DFT results

Strontium at the aluminum position (Sr_Al) in AlN (aluminum nitride) was studied in r²SCAN, where its number of singly occupied orbitals in the 0 charge state equals 1 and its number of singly occupied orbitals in the -1 charge state equals 0.0.
Within optB88-vdW//rev-vdW-DF2, loss of one F atom from adsorbed SiF₂CH₃ to the surface, forming SiFCH₃* and F*, on Si-terminated TiSi₂ (C54) (111) (remark: the same calculation in rev-vdW-DF2 missed its lab check) is found to have a forward barrier E_a,fwd, referenced to the adsorbed reactant of 0.36 eV.
Within ωB97M-V//ωB97X-D3(BJ), gaseous W(O)H2 (name: dihydridooxotungsten) (remark: the singlet is spin-contaminated, so the true gap is probably about twice this) is found to have a ΔE(triplet → singlet) excluding zero-point energy of 0.30 eV.
Within ωB97M-V//ωB97X-D3(BJ), gaseous Ga(NH2) (name: amidogallium) (remark: not checked against measurements) is found to have an adiabatic ionisation energy of 8.50 eV.
Within transition-state theory on r2SCAN+rVV10, the reaction [C4H10O3P]* + Ru(chd)(CO)3 → [C4H10O3P]Ru(chd)(CO)2* + CO (Ru(chd)(CO)3 = tricarbonyl(1,3-cyclohexadiene)ruthenium) at a full inhibitor layer of butylphosphonic acid (bound by BuPO3H2 + OH* → PC4H10O3* + H2O; 3.4 per nm²) on amorphous SiO₂ with 4.1×10¹⁴ OH/cm² (in-plane cell area 1.45 nm², pressure of the gas 10 Pa) (remark: not checked against measurements; one patch of a glass that a learned potential made; the slab has a lower form; with estimated vibrations) is found to have an E_a,des of the gaseous product at 250 °C (Arrhenius) of 0.20 eV, a log10 of the attempt frequency for desorption of the volatile product in s⁻¹ at 250 °C of 13.5 and a log10 k in s⁻¹ for the product desorption step at 250 °C of 11.5.
a free-standing (001) slab of polar orthorhombic (Pca21) Hf₀.₅Zr₀.₅O₂ with 6 cation layers (polar axis along c, alternating Hf and Zr planes, 1 NH₂⁻ adsorbed on the positive surface and 1 H⁺ on the negative surface per 26 Å² cell) was studied in PBEsol on r2SCAN+rVV10 geometries (remark: not checked against measurements), where its surface formation energy (mean of both faces, relative to the crystal and free NH3 at 0 K) equals 1.36 J/m², its E − E_ref (ref.: bulk monoclinic P21/c with isolated NH₃ at 0 K) equals 430.8 meV per cation and its E_rel of the parent crystal (reference: bulk monoclinic P21/c) equals 55.8 meV per cation.
Within ωB97M-V with measured sublimation enthalpies and rev-vdW-DF2's formation energy of the solid, the reaction TiCl4(g) + 14/3 Al(CH3)2Cl(g) + 7/2 H2(g) → TiAl(s) + 7/3 Al(CH3)Cl2(g) + 4/3 AlCl3(g) + 7 CH4(g) (remark: this method missed its lab check) is found to have a reaction enthalpy at 298 K of -4.80 eV.
Within r2SCAN on r2SCAN+rVV10 geometries, a C atom (bonded to 3 H and N) of intact adsorbed MeNHNH2 on bare Cu(111) slab (coverage 1.14 × 10¹⁴ cm⁻²) (remark: the hole is probably overscreened in this small cell) is found to have a net Bader charge of the core-ionized carbon atom, core-hole charge included of -0.82 e and a core-hole-induced increase in the adsorbate's Bader electron count (overestimates CT) of 0.49.
Within HSE, a nitrogen–oxygen defect pair (Nᵢ–Oᵢ) in Si (charge 0, spin 1/2, about Cs symmetry, nucleus: Si with 4 Si at 2.34 to 2.36 Å, 3.78 Å from the atom with the most spin, mean of 2 alike) (remark: this charge is never the stable one; the isotropic part lacks core polarization) is found to have a ²⁹Si A-tensor principal component of least magnitude of -22.4 MHz, a ²⁹Si principal hyperfine coupling constant (intermediate in magnitude) of -23.1 MHz and a largest-magnitude principal value of the ²⁹Si hyperfine tensor of -33.1 MHz.
Within GGA-PBEsol, randomly located aluminum vacancy defects (V_Al) in Al-Mo compound Al₈Mo₃ [C2/m, No. 12] (6.1 defects per 100 lattice sites, i.e. 8% of the Al sublattice) is found to have a shortest Mo–Mo distance of 2.46 Å, a smallest separation between any molybdenum atom and its nearest aluminum neighbour of 2.50 Å and a shortest Al–Al distance of 2.55 Å.
Within HSE, a Si dangling bond (backed by three Si, a centre of the Pb family) near the interface of Si(110) surface covered with SiO₂ (0.9 Å into the Si from interface 1, total charge 0, reaction: Si• + NH3 → Si-NH2 + H) (remark: one path at one site in one model; the released atom ends up bonded, not free; an end point may not be fully relaxed; more than one step, with one saddle converged; not checked against measurements) is found to have an E_a,rev of 0.62 eV.
an extra Mo atom in amorphous fluorosilicate glass (SiOF) with 7% F (charge state 0, ground-state site in each structural model, averaged over models) was studied in HSE06 on r2SCAN geometries (remark: not checked against measurements; the glass is a bond-switching model; the glass settled further in some cells), where its solution energy (atomic Mo reference) equals -0.60 eV.
the surface reaction NH₂* + O* ⟶ NH* + OH* on the Al/Co-terminated CoAl(110) slab was studied in optB88-vdW//rev-vdW-DF2 (remark: the same calculation in rev-vdW-DF2 missed its lab check; a lower minimum lies just before the saddle), where its activation energy relative to the separately adsorbed reactants equals 0.96 eV.
Within ωB97X-D3(BJ), the transition state of the gas-phase protolysis Ir(EtCp)(chd) + HCOOH → Ir(HCOO)(chd) + EtCpH (singlet path; EtCpH: 1-ethylcyclopentadiene, chd: 1,3-cyclohexadiene) is found to have a r(H–C) for the bond being formed of 1.39 Å and a Mayer bond order between the bond-forming H and C atoms of 0.45.
Within ωB97M-V without VV10//ωB97X-D3(BJ), gaseous YH2(NH2) (name: amidodihydridoyttrium) (remark: not checked against measurements) is found to have a mean static electronic polarisability of 8.84 Å³.
the gas-phase ion-pair formation e⁻ + Zn(SiCl3)Cl → ZnCl⁻ + SiCl3⁺ + e⁻ was studied in PBE0-D3(BJ)//ωB97X-D3(BJ) (remark: not checked against measurements), where its 0 K thermochemical threshold energy equals 8.84 eV.
Within r2SCAN+rVV10//rev-vdW-DF2, the reaction cyclo[C(CH2CH3)(SiI)CHCHCHCH]* → cyclo[C(CH2CH3)(Si)CHCHCHCH]* + I* on Ni/Si-terminated NiSi(111) (remark: not checked against measurements) is found to have a reaction energy with each species adsorbed separately of -0.71 eV.
an isolated pair of neutral N and P atoms (lowest electronic state found, spin-unrestricted) was studied in scalar-relativistic r2SCAN, where its expectation value of the S² operator with the atoms 0.1 Å apart equals 6.00, its expectation value of the S² operator with the atoms 0.125 Å apart equals 2.00, its expectation value of the S² operator with the atoms 0.15 Å apart equals 2.00, its expectation value of the S² operator with the atoms 0.2 Å apart equals 2.01, its expectation value of the S² operator with the atoms 0.25 Å apart equals 2.01 and its expectation value of the S² operator with the atoms 0.3 Å apart equals 2.01.
Within r²SCAN, Pb-doped monoclinic Hf₀.₅Zr₀.₅O₂ (P21/c) with Pb on 3.12% of cation sites and charge-compensating vacancies on 1.56% of O sites (unstressed, disorder represented by a single Zr₁₆Hf₁₅PbO₆₃ quasirandom cell) (remark: not checked against measurements) is found to have a shortest edge length of the pseudo-cubic unit cell of 5.128 Å, an intermediate axis length of the pseudocubic unit cell of 5.227 Å and a largest pseudocubic lattice parameter of 5.310 Å.
Within RPBE ΔSCF on r2SCAN+rVV10 geometries, a Ru atom (bonded to 4 O) of intact adsorbed RuO4 on bare Mo(110) slab (coverage 0.89 × 10¹⁴ cm⁻²) (remark: its lab check passed, but had no case like this; partly dissociated, with a bond stretched by over 18%; its calibration, in a metal, may not carry over; at best metastable, as a reacted form is lower; less sure for a transition metal in a compound) is found to have a binding energy of the Ru 3d5/2 photoemission line (zero at the Fermi level, calibrated using one measured line) of 280.78 eV.
the Zr-Zn-Sn compound Zr₅ZnSn₃ [P6₃/mcm, No. 193] (r2SCAN-optimized geometry) was studied in HSE06 + Boltzmann transport with a constant mean free path (remark: not checked against measurements), where its transverse Lorentz-force magnetoresistance Δρ/ρ (mean over three axes, B × MFP = 100 T nm) equals 3.2 %, its transverse Lorentz-force magnetoresistance Δρ/ρ (mean over three axes, B × MFP = 1000 T nm) equals 78 %, its longitudinal orbital magnetoresistance Δρ/ρ at Bℓ = 100 T nm, averaged over three axes equals 1.8 % and its longitudinal orbital magnetoresistance Δρ/ρ at Bℓ = 1000 T nm, averaged over three axes equals 31 %.
Within GGA-PBEsol, diffusion of the Si self-interstitial along the coincidence interface of Si-terminated CoSi2(111) with bcc Ta(110) (CSL-type match of 5:8 surface cells, in-plane rotation 24.7°, Ta strain 0.5% and -1.5%) (remark: the same calculation in r2SCAN missed its lab check; an idealized interface; metastable, as the host can rebuild around the defect; the defect's lowest form includes an antisite, and might come apart) is found to have an E_m along [-101] of 0.46 eV, an E_m along [1-21] of 0.46 eV, a lowest-direction migration energy relative to bulk of -2.33 eV and a migration barrier in the easiest direction minus the bulk's, plus the segregation energy of -2.75 eV.
aqueous complex formation ([Cu(H₂O)₆]^2+ + C₅H₇NO₄^2- = [Cu(C₅H₇NO₄)(H₂O)₃] + 3 H₂O) (ligand, in any protonation state: L-glutamate) was studied in PBE0-D3(BJ)/SMD//B3LYP-D4 with no outer waters (remark: the same calculation in ωB97M-V/SMD missed its lab check; the method's mean absolute error on like measurements is 8.8 log units), where its base-10 logarithm of the binding constant K at 25 °C equals 25.1.
Within DLPNO-CCSD(T)/CBS//B3LYP-D4 plus ωB97M-V/SMD solvation, nucleophilic cleavage of the Ge–H bond in GeH(GeH₃)₂–H (a cluster model for Ge) by the F⁻ anion in aqueous media (1 M etchant, +3 explicit H2O, direct reaction, no adduct formed) (remark: this method missed its lab check; the change with temperature is unreliable; ωB97M-V's barriers for Ge and SiGe are far above those from measured etch rates) is found to have a log10(k_Eyring/s⁻¹) per bond at 80 °C with 1 mol/L etchant of -17.2.
the H-elimination step cyclo[CCH(O)CHCHCHCH₂]* → cyclo[CCH(O)CHCHCHCH]* + H* on an Rh(211) slab was studied in harmonic transition-state theory on RPBE//rev-vdW-DF2, where its decadic logarithm of the forward rate coefficient in s⁻¹ at 200 °C equals 5.9, its decadic logarithm of the forward rate coefficient in s⁻¹ at 300 °C equals 7.2, its decadic logarithm of the forward rate coefficient in s⁻¹ at 400 °C equals 8.2 and its log₁₀(k_−1/s⁻¹), reverse step, per site with θ = 1 for each reacting adsorbate, T = 300 °C equals 3.7.
An iron interstitial (Feᵢ) in 4H-SiC was studied in r2SCAN with HSE06 band edges (remark: a lower state may be missing; less sure for a partly filled d or f shell; the host's gap may be too narrow), where its (+/2+) double donor level above the valence band equals 1.31 eV, its (+/2+) double donor level below the conduction band equals 1.82 eV, its (0/+) donor level above the valence band equals 1.68 eV, its (0/+) donor level below the conduction band equals 1.45 eV, its (-/0) acceptor level above the valence band equals 2.44 eV and its (-/0) acceptor level below the conduction band equals 0.70 eV.
Within r²SCAN, Pd [Fm-3m, No. 225] (pure shear stress on the (111) plane in the [11-2] direction) (remark: this method missed its lab check; a lower, probably false magnetic state was set aside) is found to have an ideal shear strength τ_max (first peak of true stress vs. strain) of 1.82 GPa and a ratio of ideal shear strength to shear modulus of 0.064.
A chlorine interstitial (Clᵢ) in Zn₂SnO₄ (zinc tin oxide) [P4₁22, No. 91] (best-case growth conditions for incorporation, μ_Cl = -1.2 eV with the elemental standard state as zero) was studied in r2SCAN with HSE06 band edges (remark: a lower state may be missing; an unsure finite-size correction; not checked against measurements), where its formation energy E_f of the defect with charge +3 for a Fermi level at the top of the valence band equals 2.78 eV.
Within rev-vdW-DF2, Hf(NH)I2 adsorbed on Hf/N-terminated HfN(100) (remark: this method missed its lab check; the program warned about an electronic state) is found to have a formation energy relative to Hf(s), HI(g), NH₃(g) and H₂(g) of -5.89 eV.
Within rev-vdW-DF2//r2SCAN+rVV10, SiH2I2 adsorbed on a full inhibitor layer of butanethiol (bound by BuSH → C4H9* + S* + ½ H2; 2.7 per nm²) on bare W(110) (1.48 nm² cell) (remark: not checked against measurements) is found to have a molecular adsorption energy (negative if bound) of -0.55 eV.
Within HSE06 on r2SCAN geometries, an O atom (bonded to 2 In, 1 Ga and 1 Zn; 3.43 Å from the defect) at an O vacancy holding one H (charge +1; as H on metal; the missing O was bonded to 1 In, 1 Ga and 1 Zn; nearest metals Zn at 2.0 Å, Ga at 2.0 Å, In at 2.5 Å, Ga at 2.7 Å and Ga at 3.1 Å) in amorphous InGaZnO4 (remark: such values missed their lab check; a learned potential made the glass; the sign means little, as η is near 1) is found to have a ¹⁷O NMR quadrupolar coupling parameter C_Q of 0.66 MHz.
the Σ3 (112)[1-10] symmetric tilt grain boundary in fluorite CoSi2 was studied in r²SCAN, where its minimum Co-Co internuclear distance equals 2.41 Å, its shortest cobalt-silicon distance equals 2.22 Å and its minimum Si-Si internuclear distance equals 2.42 Å.